At the GGA-PBE level, L12 Pd3Cu shows a cell volume per atom of 14.6 Å³ per atom.